First-principles data

## Na$_4$ReO$_5$ in P$\bar{1}$, #2
r2SCAN results
effective electron mass at 5° to the [10$\bar{1}$] direction: 4.1 m0
effective electron mass at 16° to the [111] direction: 12 m0
effective electron mass at 19° to the [1$\bar{1}$0] direction: 22 m0

## Hf$_5$RuRh$_4$ in P4/mmm, #123
r2SCAN results
calculated bandgap: 0.0 eV